First-principles data

At the DFT (LDA) level, Zr4CoNi (I422) (remark: doubtful: it includes the strain energy of another functional's geometry) shows an excess enthalpy over a mechanical mixture of I4/mcm Zr2Co and I4/mcm Zr2Ni of -1.496 meV per atom.